Computed values

1. Si (Fd-3m, #227), K interstitial at the perfect screw dislocation, Burgers vector 1/2⟨110⟩, line along ⟨110⟩, core structure: glide set, reconstructed with a double period, one defect per 15.4 Å of line: r²SCAN distance from K to its nearest atom (at the core, charge +1) 3.00 Å, Löwdin charge of K (at the core, charge +1) 0.84 e, distance of its best site from the core's centre (charge +1) 3.1 Å, excess Voronoi volume of its best site in the clean core (charge +1) 2.0 %